H-elimination step cyclo[CCHCHCHCHCH]* → cyclo[CCCHCHCHCH]* + H* on an Ru(0001) slab; r2SCAN+rVV10//rev-vdW-DF2 (remark: the same calculation in rev-vdW-DF2 missed its lab check); E$_a$ from the adsorbed reactant: 1.18 eV
wurtzite ZnO (P63mc), interstitial O, charge 0, C1 but nearly Cs symmetry, local vibrational mode: the highest of 4, mainly a stretch of O-O; DFT-r2SCAN; fractional contribution to the kinetic energy of the mode from one oxygen atom located 1.47 Å from the defect oxygen: 0.51; fraction of the mode's kinetic energy localized on the defect's O atom: 0.49; angle between the c axis and the displacement of the defect O atom: 49 deg
amorphous SiO$_2$ surface at a coverage of 4.1 OH per nm², P atom (in a molecule with no bond to the surface; bonded to 3 O and C) of intact adsorbed BuPO3H2, coverage 0.69 per nm²; PBEsol ΔSCF on r2SCAN+rVV10 geometries (remark: its lab check passed, but had no case like this; one small patch, and a learned potential made the glass; the surface is metastable, as it has a lower form); P 2p3/2 core ionization energy (relative to the vacuum level of the surface with no adsorbate, calibrated using one experimental peak): 139.13 eV
6-atom ruthenium cluster on the bare (001) face of β-Mo$_2$N, lowest form found, unreacted with the surface; DFT-PBEsol (remark: the same calculation in r2SCAN+rVV10 missed its lab check; a larger cell may hold a lower, longer shape); excess energy per atom relative to the bulk metal: 1.27 eV; average binding energy per atom of the supported cluster, free-atom reference (positive = bound): 6.50 eV
beta-Si$_3$N$_4$, (Mg$_\text{Si}$–H$_\text{i}$) defect complex, charge 0, spin 1/2, about Cs symmetry, nucleus: H with 1 N at 1.03 Å and 1 Mg at 2.12 Å, part of the defect, 3.75 Å from the atom with the most spin; PBEsol on HSE06 geometries; ¹H Fermi contact coupling: -0.04 MHz; ¹H anisotropic hyperfine constant b (A∥ = a + 2b): 0.81 MHz; net spin within the atom's Voronoi cell: 0.000 electrons
the gas-phase dissociative ionization e⁻ + CoCl(tmeda) → CoCl + tmeda⁺ + 2 e⁻, tmeda: tetramethylethylenediamine; B2GP-PLYP-D3(BJ)//ωB97X-D3(BJ) (remark: not checked against measurements; the double hybrid and the other functionals disagree; spin-contaminated; an electronic state is unsure); reaction threshold energy from thermochemistry at 0 K: 9.96 eV
gas-phase dissociation Ga(O2CH)⁻ (rearranged) → Ga + O2CH⁻; ωB97M-V//ωB97X-D3(BJ) (remark: not checked against measurements); 0 K dissociation energy: 1.37 eV
fluorinated monoclinic HfO$_2$(001) surface bearing 7.6 bridging F/nm², after 5.7 O/nm² were each substituted by 2 F, 1.05 nm² cell; r2SCAN+rVV10 (remark: the starting surface has a lower form); E$_{VBM}$ − E$_{vac}$ of the slab: -9.27 eV; CBM of the slab vs. vacuum: -4.54 eV
clean (110)-oriented RuAl surface, C atom (in CH3; bonded to 3 H, and to 2 Ru and Al of the surface) of reacted ZnMe2 (split into CH3Zn (on Ru) and CH3 (on Al and Ru)), coverage 1.00 per nm²; r2SCAN+rVV10 (remark: other products may be lower); min. C-H bond distance: 1.10 Å; largest bonded C–H distance: 1.13 Å; d(C–Ru_surf): 2.27 Å; d(C–Al_surf): 2.32 Å; height z (z = 0 at the top heavy atom of the adsorbate-free surface): 1.7 Å
bare W(110), reaction Hf(OtBu)4 → C16H35HfO4* + H* (by C-H scission; Hf(OtBu)4 = tetrakis(tert-butoxo)hafnium) at a full inhibitor layer of bis(dimethylamino)dimethylsilane (bound by SiMe2(NMe2)2 → SiC4H12N* + C2H6N*; 1.3 per nm²), 1.48 nm² cell, gas at 10 Pa; transition-state theory on optB88-vdW//r2SCAN+rVV10 (remark: not checked against measurements; the inhibitors move aside, over an unknown barrier; with estimated vibrations); Arrhenius E$_a$ of the reaction from the adsorbed state at 250 °C: 1.45 eV; common logarithm of the forward reaction rate coefficient (per second, from the adsorbed state) at 250 °C: -4.3; common logarithm of the rate coefficient for the reverse process (per second) at 250 °C: 7.0; lg of the reactive collision probability at the surface at 250 °C: -14.9
bixbyite In$_2$O$_3$, Zn$_\text{In}$ center, charge +1, spin 1, on the In site with 6 O at a mean 2.19 Å, about C2 symmetry, nucleus: O with 3 In at 2.16 to 2.27 Å, with the most spin, mean of 2 alike; DD-PBE0 on HSE06 geometries (remark: a lower, rearranged state exists); isotropic ¹⁷O HFCC: -22.4 MHz; ¹⁷O axial hyperfine parameter b with A∥ = a + 2b: -59.8 MHz; nuclear quadrupole coupling constant of ¹⁷O: -12.7 MHz; net spin within the atom's Voronoi cell: 0.797 electrons
low-density amorphous InGaZnO$_4$ (5.53 g/cm³), Zn atom (with a share of the trapped electrons; neighbours O at 1.97, 2.06 and 2.09 Å; nearest metal In at 2.58 Å; 2.43 Å from the defect) at interstitial H (charge -1; as a hydroxyl; nearest metals Zn at 2.4 Å, Zn at 2.5 Å, Zn at 2.7 Å, In at 3.2 Å and Ga at 3.3 Å); LAK on r2SCAN geometries (remark: such values missed their lab check; a learned potential made the glass; it may ionize in a larger cell; metals trap two of the electrons, and in HSE06 such forms are almost never as stable as charge +1; includes a lasting rearrangement of the glass); C_Q (e²qQ/h) of ⁶⁷Zn: 20.1 MHz; η (EFG): 0.55